DFT results

InGaZnO<sub>4</sub> (amorphous, quench rate = 3 K/ps), no defects; r2SCAN with semicore states (remark: such values missed their lab check, which had only other elements; a learned potential made the glass); mean size of the quadrupole coupling C_Q of ¹¹⁵In (mean over 7 quenched samples): 225 MHz; mean size of the quadrupole coupling C_Q of ¹¹⁵In (lowest of 7 quenched samples): 196 MHz; mean size of the quadrupole coupling C_Q of ¹¹⁵In (highest of 7 quenched samples): 247 MHz; scatter (1σ) of the mean size of the quadrupole coupling C_Q of ¹¹⁵In (over 7 quenched samples): 15 MHz